Calculated properties

According to r²SCAN, RbCuZrTe3 (Cmcm) has a density of 5.52 g/cc, an energy relative to competing phases of -28 meV/atom and an E$_{coh}$ per atom of 3.82 eV atom⁻¹.
At the GGA-PBEsol level, U2Fe3Si (P63/mmc) shows a density of 13.67 g/cc, an energy relative to competing phases of -35 meV/atom and a DOS at E$_F$ of 0.98 per eV per atom.
At the r²SCAN level, double perovskite Ba$_2$ScSbO$_6$ shows a density of 6.42 g/cc, an energy relative to competing phases of -126 meV/atom and an E$_{coh}$ per atom of 5.72 eV atom⁻¹. In experiments on Ba2ScSbO6 (tetragonal), the density is 6.54 g/cm³.
At the r²SCAN level, Cu$_2$CdSn$_3$S$_8$ (R-3m) (no spin) shows a density of 4.61 g/cc and an E$_{coh}$ per atom of 3.52 eV atom⁻¹.